| Formula | Space group | System | Method | Remark | Extrinsic diffusion activation energy (fixed vacancy concentration) [eV] |
|---|---|---|---|---|---|
| AlOs | Pm-3m | vacancy-assisted vanadium migration, replacing aluminum, with an aluminum-site vacancy as its partner | RPBE on r2SCAN geometries | the same calculation in r2SCAN missed its lab check; a lower, disordered structure isn't counted | 4.35 |
| TiC | Fm-3m | Sb migration by the vacancy mechanism, on Ti's site, paired with a vacancy of Ti | r2SCAN | this method missed its lab check; a lower path may be missing | 3.66 |